{"compound": "Sc2OSe2", "space_group": "C2/m, monoclinic", "system": "temperature: 300, carriers: electrons, doping: 19", "method": "strained cells' stresses (r2SCAN+rVV10)", "longitudinal modulus, as AMSET was given it [GPa]": 147}
{"compound": "TlNbSe3", "space_group": "P2_12_12_1, orthorhombic", "system": "temperature: 600, bands: hse06, carriers: electrons, doping: 19", "method": "strained cells' stresses (r2SCAN+rVV10)", "longitudinal modulus, as AMSET was given it [GPa]": 59}
{"compound": "Sn2GeTe3", "space_group": "Cmc21", "system": "temperature: 600, bands: hse06, carriers: holes, doping: 19", "method": "strained cells' stresses (r2SCAN+rVV10)", "longitudinal modulus, as AMSET was given it [GPa]": 44}
{"compound": "AlSbTe", "space_group": "Pnma, orthorhombic", "system": "temperature: 600, bands: hse06, carriers: electrons, doping: 19", "method": "strained cells' stresses (r2SCAN)", "longitudinal modulus, as AMSET was given it [GPa]": 45}
{"compound": "Tl3InTe4", "space_group": "I-42m, tetragonal", "system": "temperature: 600, bands: hse06, carriers: electrons, doping: 19", "method": "strained cells' stresses (r2SCAN+rVV10)", "longitudinal modulus, as AMSET was given it [GPa]": 47}
{"compound": "Bi2SeS2", "space_group": "Pnma", "method": "strained cells' stresses (r2SCAN+rVV10)", "longitudinal modulus, as AMSET was given it [GPa]": 52}
{"compound": "CaBi2O6", "space_group": "P-31m", "method": "strained cells' stresses (r2SCAN)", "longitudinal modulus, as AMSET was given it [GPa]": 149}
{"compound": "ordered Sn0.5Ge0.5S", "space_group": "R3m, rhombohedral", "system": "temperature: 900, bands: hse06, carriers: holes, doping: 19", "method": "strained cells' stresses (r2SCAN)", "longitudinal modulus, as AMSET was given it [GPa]": 28}